[ωB97X-D3(BJ)] an intermediate of the gas-phase insertion B(CH3)3 + GeH2 → CH3B(CH3)GeH2CH3, singlet, with both the old and the new bonds: B–C distance (bond broken in the reaction) = 1.74 angstrom, bond order (Mayer) of the B–C bond broken on going from reactants to products = 0.81, B-Ge internuclear distance for the bond formed in going from reactants to products = 2.33 angstrom, Mayer bond order for the boron–germanium bond established in the course of the reaction = 0.37, Ge-C internuclear distance for the bond formed in going from reactants to products = 2.23 angstrom, Mayer bond order for the germanium–carbon bond established in the course of the reaction = 0.43